Calculated properties

[anisotropic Eliashberg theory in r2SCAN] Zr2Si (dizirconium silicide) [I4/mcm]: superconducting temperature by anisotropic Eliashberg theory in r2SCAN, with any correction for spin-orbit coupling = 0.0 K
[anisotropic Eliashberg theory in r2SCAN] Sc5SiSe5 [C2/m]: superconducting temperature by anisotropic Eliashberg theory in r2SCAN, with any correction for spin-orbit coupling = 0.0 K